{"formula": "rhombohedral HfSi₄TiV₂", "sg": "R3m, no. 160", "xc": "DFT (r2SCAN)", "D(E) averaged from about 0.2 eV below to about 0.2 eV above EF [states/eV per atom]": 0.692}